First-principles data

[DFT (PBEsol)] SrNiCu2 (R3m), (11-20) surface, 8.2 Å film: surface energy = 1.22 J m-2
[PET-MAD-S 1.6 (machine-learned potential)] Mo2W3Si10 (I4/mmm): formation enthalpy = -0.38 eV atom⁻¹